Calculated properties

When Li2BaSrSb2 in Pmn21 is calculated with DD-r2SCANH with spin-orbit coupling, the calculated Eg is 1.2 eV.
We ran DFT-r2SCAN on MoNi2P3 in P-3m1 and found that its calculated Eg is 0.0 eV.